DFT results

Calculations on rock salt AlN with Be on 8.33% of the cation sites and Ti on 8.33% of the cation sites (stress-free, one quasi-random Al40Be4Ti4N48 cell) with r2SCAN+rVV10 yield an effective coordination number of N of 5.7 and a mean bond length of N of 2.006 Å.

Calculations on AlN:Be,Sn (4.17 and 4.17 cat%, respectively), layered hexagonal structure with the layers fixed flat (stress-free, Al44Be2Sn2N48 SQS supercell, one configuration) with r2SCAN+rVV10 yield an effective coordination number of N of 4.5 and a mean bond length of N of 1.944 Å.

With r2SCAN+rVV10, we obtain for ZB AlN containing 25% magnesium and 25% tin (cation basis) (stress-free, Al24Mg12Sn12N48 SQS supercell, one configuration) an effective coordination number of N of 3.8 and a mean bond length of N of 1.969 Å.

With r2SCAN+rVV10, we obtain for AlN:Zn,Si (16.7 and 16.7 cat%, respectively), layered hexagonal structure with the layers fixed flat (epitaxially strained to the (0001) plane of the wurtzite phase at 0% biaxial strain, single Al32Zn8Si8N48 SQS) an effective coordination number of N of 3.3 and a mean bond length of N of 1.803 Å.